Calculated properties

When CuH(acac)(NH2) formation from Cu(acac) and NH3 via gas-phase oxidative addition (acac: acetylacetonate) is calculated with ωB97M-V//ωB97X-D3(BJ) (remark: this method missed its lab check on activation energies), the TS enthalpy relative to isolated reactants (triplet surface, T = 298 K) is 256.2 kJ/mol.

When a complex of a gallium dopant on a tin site and a niobium dopant on a tin site (Ga_Sn–Nb_Sn) in rutile tin(IV) oxide (P42/mnm) (most stable configuration of each charge state) is calculated with DD-r²SCAN (remark: the supercell may bias an open shell's anisotropy; not checked against measurements), the min eig(Pij), elastic dipole tensor, q = +1, EF − E_VBM = 0 (positive for expansion) is -14.6 eV, the middle of the three eigenvalues of the elastic dipole P, charge state q = +1, Fermi level pinned at the VBM, P > 0 for expansion is -9.7 eV and the largest principal value of the elastic dipole tensor in charge state +1 with the Fermi level at the VBM (positive for lattice expansion) is 2.3 eV.

We ran optB86b-vdW on r²SCAN geometries on Ga dissolved in cubic cobalt disilicide (Fm-3m) (rich limits from the elemental reference phases or the onset of spontaneous vacancy formation, neglecting secondary compound phases) (remark: not checked against measurements; a lower, disordered structure isn't counted; this route is in doubt) and found that its equilibrium Ea for interstitial diffusion from the ground-state site, Co-rich is 4.50 eV and its equilibrium Ea for interstitial diffusion from the ground-state site, Si-rich is 3.83 eV.

We ran r²SCAN+rVV10 on the reaction Si-O + HBr → Si-Br + H-O of one molecule with one Si-O bond in organosilicate glass (SiCOH) with CH3/Si = 1/3 (Si30C10O55H30 model) (in the reactant complex for cleavage of one typical Si–O bond (length 1.61 Å, Si–O–Si angle 138°, Si center bound to 4 O, departing O to 2 Si)) (remark: the glass is a bond-switching model) and found that its distance between the attacked Si and the leaving O is 1.61 angstrom, its separation between the Si under attack and the incoming molecule's Br is 4.40 angstrom, its r(Br_mol···H_transferred) is 1.44 angstrom and its distance of the transferred hydrogen atom from the leaving oxygen atom is 3.43 angstrom.

We ran r²SCAN with semicore states on an In atom (bonded to 5 O at 2.06 to 2.35 Å) in In-Ga-Zn oxide (amorphous, 2:1:2 metal atomic ratio) (pristine structure from quench run 5) (remark: such values missed their lab check, which had only other elements; a learned potential made the glass) and found that its ¹¹⁵In quadrupolar coupling constant C_Q is -244 MHz.

When an ordered monolayer of the phosphonic acid C12H24F3O3P (R-PO(OH)2 → RPO3H* + ½ H2, R = 12,12,12-trifluorododecyl) on clean Ag(111) (1-molecule cell, 3.47 molecules/nm²) is calculated with BEEF-vdW on rev-vdW-DF2 geometries (remark: this kind of calculation missed its lab check; such changes were mostly too negative), the change in work function after coating (Δφ) is 0.85 eV.

When [Cu(Me-amd)]2/N2H4 thermal ALD of Cu on Cu(111) (doses: 10 Pa for 2 s then 100 Pa for 10 s, with 5 s purges, Me-amd: N,N'-dimethylacetamidinate) is calculated with a mean-field microkinetic model on rev-vdW-DF2 (worse than guessing on published processes) (remark: this model missed its lab check; the precursor already loosens a ligand as it lands; the model has no sink for the precursor's carbon, so any that stays limits growth; no growth of Cu; that may be false, as this functional puts deposition too far uphill), the net Cu loading per cycle at T = 100 °C is 0.066 atoms/nm².

When Ti substituting for Al at the coincidence interface of Al-terminated θ-CuAl2(001) with TiN(001) (Γ = 1/0.72 atoms/nm², 1:4 interface supercell, twisted by 0°, TiN lattice strained 0.3% and 0.3%) is calculated with r²SCAN (remark: this method missed its lab check; an idealized interface, with no sites tried inside the TiN), the free-surface minus interface segregation energy per solute atom (Rice-Wang, negative = embrittling), with the solute on the TiN fracture surface is 3.44 eV and the shift in the work of separation per unit interface area due to segregation, for cleavage leaving the solute on TiN is 0.77 J/m².

When a Zn atom (bonded to 4 O; to 5 O without the defect; 3.92 Å from the defect) at an O vacancy (charge +2; the missing O was bonded to 1 In, 1 Ga and 1 Zn; nearest metals Zn at 1.9 Å, In at 2.2 Å, Zn at 2.5 Å, Ga at 3.1 Å and Zn at 3.4 Å) in amorphous InGaZnO4 quenched at 270 K/ps is calculated with r²SCAN (remark: such values missed their lab check; a learned potential made the glass; includes a lasting rearrangement of the glass), the ⁶⁷Zn C_Q is 27.0 MHz and the EFG tensor asymmetry is 0.27.

When an N vacancy with added H near the interface of Al2O3 on GaN(0001) (6.2 Å into the GaN from interface 2, the N face, (000-1), of GaN against Al2O3) is calculated with HISS (remark: one site in one model; a metastable level in HSE06; the passivant doesn't stay bonded at the defect; the same calculation in HSE06 missed its lab check), the +2/+1 CTL relative to the GaN VBM is 2.90 eV.

We ran RPBE on r²SCAN geometries on niobium diffusion by exchange with a vacancy in cubic zirconium(IV) carbide (Fm-3m) (substitutional on the Zr site, paired with a Zr vacancy, chemical potentials limited by the elemental phases or spontaneous vacancy formation, competing compounds neglected) (remark: the same calculation in r2SCAN missed its lab check; a lower path may be missing; may be too low, as another hop didn't converge; diffusion in real samples may be far faster) and found that its Ea for diffusion, equilibrium cv, Zr-rich is 11.23 eV and its Ea for diffusion, equilibrium cv, C-rich is 10.36 eV.

We ran HSE06 on r²SCAN geometries on cubic BN (F-43m) with Cd on 3.12% of the B sites (2.7×10²¹ cm⁻³) (periodic array of neutral dopants, at the undoped r2SCAN lattice, no spin-orbit coupling) (remark: not checked against measurements; the valence band edge is ill-defined) and found that its computed mean position of the lowest impurity band in the minority spin channel within the gap above E_VBM is 0.51 eV, its computed onset of the lowest minority-spin impurity band in the gap relative to E_VBM is 0.28 eV, its computed top of the lowest minority-spin impurity band in the gap above the valence band edge is 1.10 eV, its filling of the lowest minority-spin impurity-derived band between the VBM and CBM is 96 %, its Cd-projected weight of the lowest spin-minority gap impurity band is 24 % and its lowest minority-spin in-gap IB weight on Cd's neighbors is 47 %.

When the reaction La-O + HF → La-F + H-O of one molecule with one La-O bond in amorphous phase of La2Hf2O7 (at one typical 2.55 Å bond of the attacked LaO8 unit, leaving-group O attached to 1 Hf and 3 La, its other bonds at 90°, 102° and 103° to this one) is calculated with rev-vdW-DF2 on r²SCAN+rVV10 geometries (remark: the same calculation in r2SCAN+rVV10 missed its lab check on reaction energies; a learned potential made the glass; other bonds change too; the search is unsure in glasses with a metal; the molecule falls apart with no barrier; the attacked bond doesn't fully break), the E(product) − E(empty glass) − E(free molecule) is -0.23 eV.

We ran binary-encounter-Bethe (BEB) theory on G0W0 levels//ωB97X-D3(BJ) on gaseous VI2 (name: vanadium diiodide) (remark: not checked against measurements) and found that its electron-impact ionization rate constant (Maxwellian EEDF, Te = 2 eV) is 8e-16 m³/s, its electron-impact ionization rate constant (Maxwellian EEDF, Te = 3 eV) is 5.8e-15 m³/s, its electron-impact ionization rate constant (Maxwellian EEDF, Te = 5 eV) is 3.2e-14 m³/s and its electron-impact ionization rate constant (Maxwellian EEDF, Te = 10 eV) is 1.3e-13 m³/s.

When an interstitial cobalt atom at an extrinsic-type stacking fault lying in the (111) plane of cubic germanium (Fd-3m) (q = +1) is calculated with HSE06 on r²SCAN geometries (remark: not checked against measurements), the segregation energy E_seg for the most favourable site at or adjacent to the fault (negative for binding) is -0.040 eV.

We ran HSE06 on r²SCAN+rVV10 geometries on hexagonal 2H-MoS2 (P63/mmc) with Mo sites 4.17% occupied by Sn (7.7×10²⁰ dopants/cm³) (bulk van der Waals crystal, ordered neutral dopants, lattice fixed at undoped-host r2SCAN+rVV10 values, mm2 (C2v) site, without spin-orbit coupling) (remark: not checked against measurements; another form is close in energy, and other methods may prefer it; the valence band edge is ill-defined) and found that its shift of the lowest minority-spin VBM-derived level upon doping is -0.398 eV, its spectral weight of the lowest sublevel of the split VB edge for minority spin is 20 %, its shift due to doping of the second-lowest minority-spin level arising from the splitting of the valence band maximum (VBM) is -0.108 eV, its minority-spin spectral weight of the second-lowest VBM sublevel is 51 %, its doping-induced shift of the third-lowest level in the VB-edge splitting, minority-spin channel is 0.393 eV and its spectral weight fraction of the third-lowest component of the split valence band edge, minority spin is 19 %.

When Ti on Ga's site in β-Ga2O3 (C2/m) (on the Ga site with 6 O neighbours at a mean 2.00 Å, net spin 0 μB at charge +1 and 1 μB at charge 0) is calculated with HISS + one-dimensional multiphonon theory with HSE06 coupling (remark: other routes probably dominate; such values missed their lab check badly, and real capture can be far faster), the direct non-radiative multiphonon capture cross-section for electrons at 300 K, defect initially in charge state +1 is 1.7e-15 cm².

We ran HSE06 on a complex of a fluorine dopant on an oxygen site and a sulfur dopant on an oxygen site (F_O–S_O) in monoclinic hafnium(IV) oxide (P21/c) (charge 0, spin 1/2, on the O site with 3 Hf at a mean 2.08 Å and the O site with 3 Hf at a mean 2.08 Å, about C1 symmetry, nucleus: Hf with 7 O at 2.05 to 2.27 Å, 3.49 Å from the atom with the most spin) (remark: hardly checked against measurements for such a metal; this charge is never the stable one; the orbital term is left out, and may be large; the isotropic part lacks core polarization) and found that its ¹⁷⁷Hf isotropic hyperfine parameter a_iso is 9.96 MHz and its dipolar ¹⁷⁷Hf hyperfine coupling constant T (A∥ = a_iso + 2T) is -0.38 MHz.

When an indium antisite on the phosphorus site (In_P) in zinc-blende indium monophosphide (spin magnetic moments of 0 and 1 μB in charge states +4 and +3, respectively) is calculated with HSE06 (remark: one charge is never the lowest (negative U)), the (4+/3+) charge transition level above the VBM is 0.34 eV and the (4+/3+) charge transition level below the CBM is 1.01 eV.

We ran PBEsol on r²SCAN+rVV10 geometries on a perovskite (SrHfO3)_8 cell with Zn occupying 1 and Nb occupying 2 of the Hf positions (minimum-energy configuration among those sampled, fully optimized, P-1 symmetry, a ≤ b ≤ c in pseudocubic notation) (remark: this method missed its lab check) and found that its electronic dielectric constant along a is 4.69, its electronic dielectric constant ε∞ along b is 4.66 and its high-frequency dielectric constant along c is 4.68.

We ran transition-state theory with Eckart tunneling on PBE0-D3(BJ)//ωB97X-D3(BJ) on the gas-phase reaction MoH2Cp2 + Si(NH2)(OSiH3)3 → MoH(NH2)Cp2 + SiH(OSiH3)3 (second reactant: a molecular model of an amino group on oxide; surface modeled: silicon oxynitride) (remark: not checked against measurements; part of the path wasn't followed, so the barrier may be higher) and found that its log10 rate constant (cm3 molecule-1 s-1, 100 °C, high-P limit) is -43.0, its log10 rate constant (cm3 molecule-1 s-1, 200 °C, high-P limit) is -37.8, its log10 rate constant (cm3 molecule-1 s-1, 300 °C, high-P limit) is -34.3 and its log10 rate constant (cm3 molecule-1 s-1, 400 °C, high-P limit) is -31.9.

We ran r²SCAN on Ge at the coincidence interface of Mo(110) with bcc Ta(110) (one solute atom per 0.63 nm², matched at 9:8 surface cells, rotated by 19.5°, Ta strained by 1.1% and 1.1%) (remark: not checked against measurements; an idealized interface, with no sites tried inside the Ta; an atom of the conductor has entered the other material) and found that its E_seg,FS (solute, bulk Mo substitutional site to Mo fracture surface, negative if bound) is -2.32 eV.

We ran HSE06 (partly with r²SCAN force constants) + T-matrix and Boltzmann transport on a hafnium dopant on an indium site (Hf_In) in wurtzite indium mononitride (P63mc) (direction-averaged, q = +1, n_def = 1e20 cm⁻³, carrier-phonon scattering not included) (remark: the same calculation in r2SCAN missed its lab check on dopants that give free carriers; the defect's scattering is probably a little low) and found that its phonon thermal conductivity degradation (T = 300 K) is 22 % and its additional thermal resistivity at 300 K is 2.1 m K/kW.

We ran r²SCAN+rVV10 on the band of the C-C stretch of CH bonded to two C (mixed with the bend of CH bonded to two C; the highest in wavenumber of 3 such; 2 modes per cell) at the reacting site after the step N-H* + SiPh(OMe)3 → N-SiPh(OMe)2* + MeOH on β-Si3N4(0001) with 6.0 NH2/nm² and 6.0 NH/nm² (1.5 nm² supercell) (remark: not checked against measurements; the product may have lower forms) and found that its IR band intensity per simulation cell (electric field along the surface normal) is 0.2 km/mol.

We ran r²SCAN on Be_Ga at the Ga core of the 90° Shockley partial dislocation in cubic gallium(III) antimonide (F-43m) (Burgers vector 1/6⟨112⟩, line along ⟨110⟩, glide plane (111), core structure: glide set, with the double-period reconstruction, one defect per 17.3 Å of line) and found that its dNN(Be), bulk, q = -1 is 2.48 angstrom and its Löwdin atomic charge on Be in the bulk (q = -1) is 1.29 e.

When Rh(CH2CHCH2)3 adsorbed on Rh(100) is calculated with rev-vdW-DF2 (remark: this method missed its lab check; a bond is so stretched that an adsorbate may be little more than its pieces), the ΔE_ads (negative for stable adsorption) is -4.21 eV and the formation energy relative to Rh(s), CH4(g) and H2(g) is 6.22 eV.

When a loss peak (mostly the antisymmetric C-H stretch of CH3 bonded to C) in the infrared difference spectrum (after less before, reacting groups only, field normal to the surface, 20 cm-1 line width) of the step O-Ru(EtCp)* + N2H4 → O-Ru(NHNH2)* + EtCpH (earlier: Ru(EtCp)(dmpd) binds at O-H and loses dmpd as Hdmpd; dmpd = 2,4-dimethylpentadienyl) on α-cristobalite SiO2(101) surface with 4.9 single silanol groups per nm² (1.6 nm² supercell) is calculated with r²SCAN+rVV10 (remark: such values missed their lab check in r2SCAN+rVV10; the product may have lower forms), the harmonic normal-mode frequency is 3094 cm-1.

We ran r²SCAN on Er on C's site in Si2CN4 (Aea2) (remark: this charge state isn't settled) and found that its nearest-neighbour distance dNN of Er (neighbour: N), charge -3 is 2.05 angstrom, its Δr(Er) from the lattice site, q = -3 is 1.82 angstrom, its nearest-neighbour distance dNN of Er (neighbour: N), charge -4 is 2.05 angstrom and its Δr(Er) from the lattice site, q = -4 is 1.90 angstrom.

When the metal atom (of those within 4 Å) whose 1s level changes most at interstitial H (charge +1) in amorphous In-Ga oxide (In:Ga = 2:1) is calculated with LAK on r²SCAN geometries (remark: such values missed their lab check, which had only other elements; a learned potential made the glass; some sites include a lasting rearrangement of the glass), the ¹¹⁵In C_Q magnitude (mean of 19 In sites) is 213 MHz, the min. absolute ¹¹⁵In QCC (C_Q, 19 In sites) is 53 MHz, the upper end of the range of ¹¹⁵In C_Q magnitudes at 19 indium sites is 356 MHz, the 1σ spread in the magnitude of C_Q(¹¹⁵In) across 19 In sites is 85 MHz, the average magnitude of C_Q = e²qQ/h for ¹¹⁵In over the 5 sites with In–O coordination number 5 is 263 MHz and the average magnitude of C_Q = e²qQ/h for ¹¹⁵In over the 14 sites with In–O coordination number 6 is 195 MHz.

When a nickel dopant on a zinc site (Ni_Zn) in wurtzite zinc monoxide (charge 0, spin 1, about Cs symmetry, nucleus: Zn with 4 O at 1.97 to 1.98 Å, 3.28 Å from the atom with the most spin, mean of 2 alike) is calculated with HSE06, the CQ(⁶⁷Zn) is 1.72 MHz, the asymmetry parameter of the electric-field-gradient (EFG) tensor is 0.46 and the Voronoi spin population of the atom is -0.001 electrons.

We ran r²SCAN+rVV10 on a short-circuited metal-insulator-metal stack (metal: Pt(111), insulator: wurtzite AlN(0001)) (8 cation planes thick, fcc Pt strained to fit the film, abrupt single-domain model, with 1/3 N added for each outermost cation at its top interface, polarized away from the top interface) (remark: not checked against measurements) and found that its average out-of-plane polar cation–anion displacement in the bulk is 0.59 angstrom.

We ran r²SCAN on HSE06 geometries on a titanium dopant on a lanthanum site (Ti_La) in hexagonal lanthanum sesquioxide (P-3m1) (charge +2, spin 1/2, about Cs symmetry, nucleus: Ti with 4 O at 1.82 to 1.84 Å, part of the defect, 3.32 Å from the atom with the most spin) (remark: not checked against measurements) and found that its quadrupole coupling constant eQV_zz/h for titanium-47 is 54.9 MHz.